{"formula": "trigonal CsYCdCl6", "sg": "P312", "case": "constrained to the CsScCdCl6 lattice", "xc": "MS2", "calculated direct gap Eg,dir [eV]": 4.838}
{"formula": "RbKCu2F6", "sg": "I422", "case": "at 4 GPa", "xc": "HSE06", "largest local spin magnetic moment μ_spin [Bohr magnetons]": 0.865}
{"formula": "monoclinic C4H4N8", "sg": "P21/c", "case": "pressure: 6 GPa", "xc": "r2SCAN+D3(BJ)", "remark": "doubtful", "directional harmonic mean hole mass ⟨1/mh*⟩⁻¹ [m₀]": 2.076}
{"formula": "Co3GaC", "sg": "Pm-3m", "xc": "AM05", "remark": "without LO-TO splitting", "highest Γ-point phonon frequency [cm^-1]": 676}
{"formula": "monoclinic Cu4BeZnGe2Se6Te2", "sg": "Pm", "case": "-1.6% (001) biaxial strain", "xc": "r2SCAN", "maximum first-shell Cu–neighbour separation r_max [Å]": 2.524, "out-of-plane strain ε⊥ for the (001) orientation [%]": 1.045}
{"formula": "monoclinic C2N4O4Te3", "sg": "C2/c", "case": "+2% [100] uniaxial strain", "xc": "HSEsol", "calculated electronic band gap [eV]": 1.26}
{"formula": "monoclinic AgCu2S2O10", "sg": "C2/m", "case": "-3% [010] uniaxial strain", "xc": "PBEsol", "remark": "doubtful: two programs disagree under PBEsol", "spectral reflectance at 589 nm [%]": 11.47}
{"formula": "monoclinic Ag2CdSiSe3Te", "sg": "Cm", "xc": "MACE-MPA-0 (machine-learned potential)", "ΔHf [eV atom⁻¹]": -0.32}
{"formula": "Ba5YN6", "sg": "C2/m", "xc": "MACE-MPA-0 (machine-learned potential)", "remark": "without LO-TO splitting", "highest Γ-point phonon frequency [cm^-1]": 351}
{"formula": "orthorhombic Au3AgIn3Bi2", "sg": "C2221", "xc": "r2SCAN+SOC", "remark": "doubtful: it includes the strain energy of another functional's geometry", "ΔHf [eV atom⁻¹]": -0.09}
{"formula": "ZrPt3Ge2Si2", "sg": "Pm", "xc": "PBEsol", "bulk elastic modulus [GPa]": 145}
{"formula": "orthorhombic Mg3MnO4", "sg": "Pmmm", "case": "+1.6% (010) biaxial strain", "xc": "PBEsol", "magnetic moment per atom [μB/atom]": 0.00}